Simulation summary

vdW-DF2 gives O adatom on clean Cu(100) (adsorbate surface density 0.99 × 10¹⁸ m⁻²) a shortest O-Cu bond length between adsorbate and surface of 2.04 Å.